Computed values

| formula | symmetry | system | functional | EA [eV] |
|---|---|---|---|---|
| CdHgSeTe | P3m1 | (11-20) surface, 4.4 Å film | DFT (LDA) | 3.9 |
| BeZnSe₂(1 1 0) surface | I4̄2d, tetragonal | 9.7 Å film | HSE06@PBE | 3.1 |